Simulation summary

DFT (LDA) predicts that orthorhombic CoCrCu (Imm2) has a mean density of states in a window of roughly ±0.2 eV centred on EF of 0.972 states/eV per atom and an average band velocity magnitude at EF of 2.436 10⁵ m/s.
PBE0@PBE predicts that ilmenite CdO3Sn(11-20) surface (8.2 Å film) has a VBM depth below vacuum of 8.49 eV.
HSE06@PBE gives a substitutional N impurity at the O site (next to 1 Ge and 2 Si) in orthorhombic GeO4Si (Cmmm) (under +1% of biaxial strain in the (001) plane ({001} on the underlying tetragonal axes), 12.5% N) a calculated energy gap between occupied and unoccupied states of 2.423 eV, a total magnetization of the cell of 1 Bohr magnetons and a maximum site-projected spin moment of 0.308 Bohr magnetons.
DFT-PBEsol gives a neutral Sn-site vacancy in trigonal Ge2SiSn (P3m1) (36-atom cell, from the pure elements) a formation energy of 2.46 eV.
SCAN predicts that a free-standing 2D crystal of rhombohedral Bi2SeTe2 (R-3m) (3 layers) has a conduction band minimum below the vacuum level of 4.65 eV.
rev-vdW-DF2 predicts that Si substituting for Sb (next to 2 Se and 4 Te) in Sb4SeTe5 (P2/m) (12.5% Si) has a lattice constant a of 7.267 angstrom, a unit-cell parameter b of 4.213 angstrom, a unit-cell edge length c of 10.38 angstrom, a mean dopant–neighbour distance over the 6 closest atoms of 2.917 angstrom and a per-atom volume change ΔV/V0 of -3.099 %.
DFT-PBEsol predicts that monoclinic Al2LaLu5O12 (Cm) has a mean atomic volume of 12.7 Å³/atom.
DFT-PBEsol gives a substitutional C impurity at the N site in rhombohedral In2NP (R3m) (1 in 7) a ΔE_sub of 1.87 eV.